First-principles data

Task: estimate the HSE06 result for the (110) face of ScSbSe (space group P4/nmm, No. 129) (10.7 Å thick) (remark: doubtful).
Answer: electron work function 3.57 eV